At the r2SCAN-D4//PBE0-D3(BJ) level, the gas-phase reaction ZnH(OiPr) → Zn + iPrOH (remark: not checked against measurements) shows a Δ‡H at 298 K (one step) of 248.8 kJ/mol.

At the CCSD(T)//ωB97X-D3(BJ) level, the ligand redistribution BCl3(g) + SiH(CH3)3(g) → BHCl2(g) + SiCl(CH3)3(g) (remark: not checked against measurements) shows an enthalpy of activation at 298 K (singlet pathway, from separated reactants) of 65.7 kJ/mol.

At the ωB97M(2)//PBE0-D3(BJ) level, the gas-phase reaction SiF3(NHtBu) → SiF3(NH2) + Me2C=CH2 (remark: not checked against measurements) shows a Δ‡H at 298 K (one step) of 285.5 kJ/mol.

At the r2SCAN-D4//PBE0-D3(BJ) level, the gas-phase reaction Si(CH3)3(OH) → Si(CH2)(CH3)2 + H2O (remark: the same calculation in ωB97M-V missed its lab check on main-group barriers; the saddle lies below the separated products) shows a one-step enthalpy of activation, 298 K of 294.7 kJ/mol.

At the PBE0-D3(BJ) level, the gas-phase reaction GeI4 + HF → GeFI3 + HI (remark: not checked against measurements; the barrier from the reactants' complex may be much higher) shows a one-step activation enthalpy at 298 K relative to the separated reactants of 118.9 kJ/mol and an entropy of the transition state relative to the separated reactants at 298 K and 1 bar, single step of -127 J/(mol K).

At the PBE0-D3(BJ) level, the gas-phase reaction AlHMe2 + H2O → AlHMe(OH) + CH4 (remark: not checked against measurements; the reactants first form a complex; the barrier from the reactants' complex may be much higher) shows a one-step activation enthalpy at 298 K relative to the separated reactants of -21.8 kJ/mol and an entropy of the transition state relative to the separated reactants at 298 K and 1 bar, single step of -154 J/(mol K).

At the PBE0-D3(BJ)//ωB97X-D3(BJ) level, the gas-phase reaction Ru(EtCp)(dmpd) + SiH(NH2)3 → RuH(dmpd) + Si(NH2)3(cyclo[C(CH2CH3)CHCHCHCH]) (second reactant: a molecular model of a hydride on nitride; surface modeled: silicon nitride; dmpd: 2,4-dimethylpentadienyl) (remark: not checked against measurements; the saddle lies below the separated products; another of the model's groups binds in the highest saddle, which may lie too low) shows an enthalpy of activation at 298 K (singlet pathway, from separated reactants) of 163.7 kJ/mol.

At the PW6B95-D3(BJ)//ωB97X-D3(BJ) level, the oxidative addition Co(CO)3(g) + HI(g) → CoHI(CO)3(g) (remark: the same calculation in ωB97M-V missed its lab check on activation energies) shows an activation enthalpy at 298 K relative to the separated reactants on the doublet surface of -25.1 kJ/mol.

According to CCSD(T)//PBE0-D3(BJ), the gas-phase reaction Se(OtBu)2 → Se(OH)(OtBu) + Me2C=CH2 (remark: not checked against measurements) has a Δ‡H at 298 K (one step) of 225.1 kJ/mol.

According to PBE0-D3(BJ), the gas-phase reaction Zr(NMe2)3(OEt) → ZrH(NMe2)3 + MeCHO (remark: not checked against measurements; the saddle lies below the separated products) has a Δ‡H at 298 K (one step) of 212.3 kJ/mol and a single-step entropy of the transition state relative to the reactants at 298 K and 1 bar of -15 J/(mol K).

At the PBE0-D3(BJ) level, the gas-phase reaction SiH3(NEt2) + NH3 → SiH3(NH2) + HNEt2 (remark: not checked against measurements; the barrier from the reactants' complex may be much higher) shows a one-step activation enthalpy at 298 K relative to the separated reactants of 90.8 kJ/mol and an entropy of the transition state relative to the separated reactants at 298 K and 1 bar, single step of -175 J/(mol K).

At the ωB97M(2)//PBE0-D3(BJ) level, the gas-phase reaction SbH2Br → SbH + HBr (remark: not checked against measurements; the products need a change of spin) shows a Δ‡H at 298 K (one step) of 215.3 kJ/mol.